compound; symmetry; functional; plasma energy of the free electrons [eV]
Hf6C; P-31m; r2SCAN, from the optical spectrum; 2.43